Calculated properties

r2SCAN+rVV10 predicts that Cs3Cr2Se4 [C2/c, No. 15] has a mean Bader charge (Cs) of 0.77 e, a mean Bader charge (Cr) of 1.09 e and a mean Bader charge (Se) of -1.12 e.
r²SCAN gives the 99Ru Mössbauer spectrum of Zr6RuSb2 [P-62m] an isomer shift against Ru metal (Ru) of 0.31 mm/s, a quadrupole coupling (Ru) of 1.30 mm/s, a field gradient Vzz (Ru) of 16.8 ×10²¹ V/m² and a field gradient's asymmetry (Ru) of 0.00.